DFT results

Calculations on NiSi (MnP-type), (101) twin boundary, As on Si site (solute on the Si site 2.6 Å away from the interface plane, boundary area of 1.01 nm² per solute atom) with r2SCAN meta-GGA (remark: not checked against measurements) yield a solute binding energy relative to a substitutional site in bulk NiSi, negative if bound of -0.09 eV.